r²SCAN+rVV10 predicts that tribarium diantimonide (Ba3Sb2) in R-3c has a main component Vzz of the EFG tensor at Ba of 12.8 ×10²¹ V/m², a barium electric field gradient (EFG) asymmetry parameter of 0.27, a magnitude of the Ba quadrupole coupling constant of 72.9 MHz, a highest Ba NQR frequency of 36.9 MHz, a main component Vzz of the EFG tensor at Sb of 1.93 ×10²¹ V/m² and an antimony electric field gradient (EFG) asymmetry parameter of 0.00.